Computed values

trigonal Hf2N2S (0001) on cubic ZrO2 (111)
functional: r2SCAN+rVV10 with HSE06 band edges
VBM of Hf2N2S relative to ZrO2: 1.76 eV
CBM of Hf2N2S relative to ZrO2: -1.48 eV